Calculations on the gas-phase dissociative electron attachment e⁻ + In(allyl)Me2 → In(allyl)Me⁻ + CH3 with CCSD(T)//ωB97X-D3(BJ) (remark: not checked against measurements; a structure keeps a stray imaginary mode) yield a 0 K thermochemical limit for the reaction of 1.01 eV.
Calculations on antipolar orthorhombic (Pbca) HfO2 with uncompensated vacancies on 1.56% of the O sites (clamped to the polar phase's (001) plane at -2% biaxial strain, in its own lowest orientation, Hf32O63 cell) with DFT-LDA (remark: not checked against measurements) yield a ΔE vs. polar Pca21 film of -48.5 meV per formula unit.
Calculations on a Ta atom (bonded to 4 N) of gaseous (tert-butylimido)tris(dimethylamido)tantalum (Ta(NtBu)(NMe2)3) (isolated-molecule calculation) with RPBE ΔSCF on r2SCAN+rVV10 geometries (remark: its lab check passed, but lacked some of these elements; its calibration, in a metal, may not carry over; less sure for a transition metal in a compound) yield a binding energy E<sub>b</sub> of the tantalum 4f7/2 level with respect to the vacuum level on a scale anchored to one measured peak of 28.66 eV.
With RPBE, we obtain for hcp-Ti symmetric tilt GB, GB plane (11-24), tilt axis [1-100] (remark: not checked against measurements; the work of separation may be too high; may not be converged; may depend on the cell's size; the boundary is a wide layer) an interfacial work of separation of 3.37 J m⁻².
Calculations on an O atom (neighbours Ga at 1.86 Å (which has 4 O), Zn at 2.12 Å (4 O), In at 2.16 Å (5 O), Zn at 2.18 Å (4 O); 2.54 Å from the defect) at an O vacancy (charge +2; the missing O was bonded to 1 In, 1 Ga and 2 Zn; nearest metals In at 2.3 Å, Zn at 2.4 Å, Zn at 2.5 Å, Ga at 3.1 Å and Zn at 3.2 Å) in amorphous In-Ga-Zn-O (In:Ga:Zn = 4:1:1) with r²SCAN (remark: such values missed their lab check; a learned potential made the glass; includes a lasting rearrangement of the glass; the sign means little, as η is near 1) yield a nuclear quadrupole coupling constant C_Q of ¹⁷O of 2.75 MHz and an asymmetry η<sub>Q</sub> of the quadrupole coupling tensor of 0.97.
Calculations on rutile TiO<sub>2</sub> with 2 Sc_Ti and 1 V_O per 8-f.u. cell ((101) film commensurately strained to a MoO<sub>2</sub> substrate, minimum-energy configuration among those examined, P1, ideal rutile crystal axes, single domain, 0 K, all strains held constant) with DFT-LDA (remark: the same calculation in r2SCAN+rVV10 missed its lab check; undoped rutile TiO2 comes out much too soft) yield an isotropic average of the static dielectric tensor of 42.1, a static relative permittivity along the film normal of 36.5, an a-axis static dielectric constant of 41.7, a static permittivity in the b direction of 45.8 and a static k value in the c direction of 38.9.
With PBEsol ΔSCF on r2SCAN+rVV10 geometries, we obtain for a surface O atom (bonded to 3 Al, and to Ga of the adsorbate; level with the adsorbate-free surface's top heavy atom) beside intact adsorbed GaMe3 on clean α-Al<sub>2</sub>O<sub>3</sub>(0001) slab (surface concentration Γ = 0.73 nm⁻²) (remark: its lab check passed, but had no case like this; at best metastable, as a reacted form is lower) an O 1s core ionization energy (relative to the vacuum level of the surface with no adsorbate, calibrated using one experimental peak) of 536.14 eV and a XPS chemical shift of O 1s from the substrate component of 0.68 eV.
With DFT-LDA, we obtain for wurtzite Al<sub>0.75</sub>Sc<sub>0.25</sub>N containing 16.7 at.% gallium relative to total cations ((0001) film, -2% biaxial strain, Al<sub>28</sub>Sc<sub>12</sub>Ga<sub>8</sub>N<sub>48</sub> SQS cell, homogeneous polarization switching via the h-BN-like structure) (remark: the same calculation in r2SCAN+rVV10 missed its lab check; real films switch at far lower fields) an ideal coercive field from the steepest point of the switching energy profile, forward of 35.6 MV/cm and a backward intrinsic coercive field (maximum-slope estimate from the switching path) of 35.7 MV/cm.
With r2SCAN + a Boltzmann size-effect model, we obtain for Hf<sub>2</sub>PbC MAX phase ((10-11)-oriented single crystal, current direction [-12-10], completely diffuse boundary scattering at the surfaces) (remark: not checked against measurements; its bulk resistivity comes from a calculation that missed its lab check) a resistivity of a 5 nm wide square wire at 295 K of 27.1 micro-ohm cm, a resistivity of a 10 nm wide square wire at 295 K of 19.7 micro-ohm cm and a resistivity of a 20 nm wide square wire at 295 K of 15.9 micro-ohm cm.
Calculations on tetrakis(tert-butoxo)hafnium adsorbed on a full inhibitor layer of pyridine (bound by pyridine → pyridine*; 2.5 per nm²) on bare Ru(0001) (1.57 nm² cell, gas at 10 Pa) with transition-state theory on optB88-vdW//r2SCAN+rVV10 (remark: not checked against measurements; with estimated vibrations) yield a log10 of the equilibrium fractional coverage of the molecular (non-dissociated) precursor state at 250 °C, ignoring its reactions of -4.4.
Calculations on the reactant complex of the gas-phase reaction Si(OCH3)3(CH2CH2CH3) + Si(O)(OSiH3)3 → Si(OCH2)(OCH3)2(CH2CH2CH3) + Si(OH)(OSiH3)3 (doublet; second reactant: a molecular model of a non-bridging oxygen, which is an Si-O radical; surface modeled: silica) with ωB97M-V//ωB97X-D3(BJ) (remark: not checked against measurements) yield a H(298 K) − ΣH(free reactants, 298 K) of -52.8 kJ/mol.
Calculations on the gas-phase dissociative electron attachment e⁻ + Rh(MeCp)(C4H6) → Rh(C4H6)⁻ + MeCp (ligand: butadiene) with PBE0-D3(BJ)//ωB97X-D3(BJ) (remark: not checked against measurements; a ground state's spin is unsure) yield a 0 K thermochemical limit for the reaction of 3.88 eV.
Calculations on a Sc<sub>Ga</sub>-V<sub>Ga</sub> pair in α-GaN (M<sub>tot</sub> = 2 μ_B at q = +1, M<sub>tot</sub> = 3 μ_B at q = 0) with HISS (remark: may be a broken-symmetry spin state; the spin is unsure; the pair isn't bound at some charges; such values missed their lab check) yield a photoluminescence linewidth at 0 K for recombination of a conduction-band electron with the defect in charge state +1 of 0.36 eV.
Calculations on gaseous CClBr (name: bromochloromethylene) with CCSD(T)//ωB97X-D3(BJ) (remark: not checked against measurements) yield a vertical EA of 1.35 eV, an EA_ad of 1.75 eV and an E(neutral) − E(anion) at the anion's equilibrium geometry of 2.03 eV.
With rev-vdW-DF2, we obtain for the reaction MoI* → Mo* + I* on Mo(321) (remark: this method missed its lab check) an activation energy from the adsorbed reactant of 0.20 eV.
Calculations on a CuInP2S6-type monolayer of CuInP2S6 (uniform polarization reversal at fixed lattice) with r²SCAN (remark: not checked against measurements) yield a switching barrier of 286.32 meV per 10-atom cell.